Compound; Symmetry; Case; Theory; Remark; Result
α-Al2O3; R-3c; As on O's site, in its lowest form at each charge; DD-r²SCAN; not checked against measurements; relaxation volume (charge 0) 19.3 Å³
N + Ru system (two neutral atoms in free space); -; spin-polarized (unrestricted), lowest state found; scalar-relativistic r²SCAN; -; "net number of unpaired spins (0.45 Å apart) 1; net number of unpaired spins (0.5 Å apart) 1; net number of unpaired spins (0.6 Å apart) 1; net number of unpaired spins (0.7 Å apart) 1; net number of unpaired spins (0.8 Å apart) 1; net number of unpaired spins (0.9 Å apart) 1"
gas-phase dissociation tBuSH⁻ (in loosely held pieces) → tBu + SH⁻; -; parent molecule: tert-butanethiol; ωB97M-V//ωB97X-D3(BJ); "not checked against measurements; the ion is at best metastable"; dissociation energy at 0 K 0.27 eV
bare Ru(0001) facet; -; reaction MoO2Cl2 → MoOCl2* + O* (dissociative adsorption), slab model with a 1.01 nm² lateral cell; r²SCAN+rVV10; "this method missed its lab check on barriers; a higher saddle may lie on the way; other bonds change too; the saddle covers only a later part of the step; the saddle may be that of another motion"; reverse barrier 0.63 eV
Mo (110), bare; -; "reaction MoO2Cl2 → MoO2Cl* + Cl* at a full inhibitor layer of (dimethylamino)trimethylsilane (bound by SiMe3(NMe2) → SiC5H14N* + ½ H2; 2.0 per nm²), less one molecule per cell,, 10 Pa gas pressure, 1.54 nm² cell"; transition-state theory on rev-vdW-DF2//r²SCAN+rVV10; "not checked against measurements; with estimated vibrations"; log10 of the forward rate per site in s⁻¹, ignoring the reverse reaction (400 °C) 4.2
the gas-phase dissociative electron attachment e⁻ + ZrF4(OH2) → ZrF3(OH2) + F⁻; -; -; B2GP-PLYP-D3(BJ)//ωB97X-D3(BJ); not checked against measurements; thermochemical threshold energy at 0 K 3.38 eV
β-gallium(III) oxide; -; O self-interstitial, charge +1, spin 1/2, about C1 symmetry, nucleus: O with 3 Ga at 1.84 to 1.94 Å, 2.54 Å from the atom with the most spin; DFT-HSE06; -; "isotropic ¹⁷O hyperfine coupling a -8.64 MHz; axial ¹⁷O hyperfine coupling b (A∥ = a + 2b) -5.14 MHz; quadrupole coupling eQVzz/h of ¹⁷O 5.72 MHz; field-gradient asymmetry η 0.41; net spin on the atom (in its Voronoi cell) 0.027 electrons; net s spin on the atom (in its PAW sphere) 0.001 electrons"
model 2 of an amorphous HfO2 film on amorphous SiO2; -; "O atom (bonded to 2 Si at 1.59 to 1.65 Å with an angle of 161°; 0.8 Å into the amorphous SiO2 from the interface) in a stack"; r²SCAN ΔSCF on HSE06 geometries; "atoms' shifts narrowly missed their lab check; one small model of the interface; includes this model's interface dipole"; core-level O 1s binding-energy shift (relative to the mean line inside the amorphous HfO2) 1.52 eV
gallium(III) nitride; P6_3mc; Si on Ga's site at the prismatic stacking fault on (11-20), 1/2[1-101] translation, in the +1 charge state; DFT-r2SCAN; not checked against measurements; "segregation energy (on the site nearest the fault plane, negative if bound) 0.037 eV; segregation energy (on the lowest site near the fault, negative if bound) -0.208 eV"
the reaction Al(CH3CH(CH2)CH3)(CH2CHCH2)* → Al(CH3CH(CH2)CH3)* + CH2CHCH2* on Al/Co-terminated CoAl(110); -; -; harmonic transition-state theory on rev-vdW-DF2; this method missed its lab check on barriers; "log10 of the forward rate constant in s⁻¹ (200 °C) 11.1; log10 of the forward rate constant in s⁻¹ (300 °C) 11.5; log10 of the forward rate constant in s⁻¹ (400 °C) 11.7; log10 of the backward rate constant in s⁻¹ (300 °C, per site at unit coverages) 8.9"
N atom adsorbed on the clean Cu(111) surface; -; at an adsorbate coverage of 1.14 per square nanometre; vdW-DF2; -; shortest bond from adsorbate N to surface Cu 1.87 Å
loss of one H atom from adsorbed CH3N(CH2)CCH2 to the surface, forming CH2CN(CH2)CH2* and H*, on Si-terminated NiSi2(111); -; -; harmonic transition-state theory on RPBE//rev-vdW-DF2; the barrier may be too low, as DFT didn't follow the whole path; "log10 of the forward rate constant in s⁻¹ (200 °C) 2.7; log10 of the forward rate constant in s⁻¹ (300 °C) 4.4; log10 of the forward rate constant in s⁻¹ (400 °C) 5.6; log10 of the backward rate constant in s⁻¹ (300 °C, per site at unit coverages) 4.2"